Computed values

According to r²SCAN, ZnPbAs2 in R3m (in the unit cell of ZnSnAs2) has a D(E) averaged from about 0.2 eV below to about 0.2 eV above EF of 0.093 states/eV per atom. At the GGA-PBEsol level, La2AuGe in Fm-3m (in the unit cell of La2ZnGe) shows a D(E) averaged from about 0.2 eV below to about 0.2 eV above EF of 1.164 states/eV per atom, a Fermi velocity averaged over the Fermi surface of 2.568 10⁵ m/s, an unscreened plasma energy averaged over polarisation directions of 3.724 eV and a direction-averaged ρλ of 12.82 10⁻¹⁶ Ω m². According to r²SCAN, Hf2ZnGa3 in R-3m has a D(E) averaged from about 0.2 eV below to about 0.2 eV above EF of 0.366 states/eV per atom, an unscreened plasma energy averaged over polarisation directions of 3.196 eV, an in-plane Drude plasma frequency of 3.301 eV, a Drude plasma frequency for light polarized along c of 2.974 eV, a direction-averaged ρλ of 21.73 10⁻¹⁶ Ω m² and a ρλ perpendicular to the c-axis of 20.64 10⁻¹⁶ Ω m². According to HSEsol, Hf3C in Immm has a D(E) averaged from about 0.2 eV below to about 0.2 eV above EF of 0.554 states/eV per atom and a Fermi velocity averaged over the Fermi surface of 4.395 10⁵ m/s. According to OFR2, AuBiOSe in Cmme (on the lattice of AuBiOS) has a D(E) averaged from about 0.2 eV below to about 0.2 eV above EF of 0.039 states/eV per atom. According to GGA-PBEsol, BaNi2P2 in I4/mmm has a D(E) averaged from about 0.2 eV below to about 0.2 eV above EF of 0.727 states/eV per atom. At the GGA-PBEsol level, ordered Si0.5Ge0.1Sn0.4 in R3m (1 GPa) shows a D(E) averaged from about 0.2 eV below to about 0.2 eV above EF of 0.030 states/eV per atom. According to r²SCAN, Mo2Rh in Cmme has a D(E) averaged from about 0.2 eV below to about 0.2 eV above EF of 0.715 states/eV per atom, an unscreened plasma energy averaged over polarisation directions of 6.121 eV and a direction-averaged ρλ of 8.195 10⁻¹⁶ Ω m².